| Crystal | Case | Method | Mean Born effective charge of Ca [e] | Mean Born effective charge of Hf [e] | Mean Born effective charge of Zr [e] | Mean Born effective charge of O [e] |
|---|---|---|---|---|---|---|
| polar Pca2₁ phase of Hf0.75Zr0.25O2 with 6.25 cat.% Ca and compensating vacancies on 3.12% of O sites | stress-free, one quasi-random Hf23Zr7Ca2O62 cell | r2SCAN+rVV10 | 2.54 | 5.16 | 5.25 | -2.59 |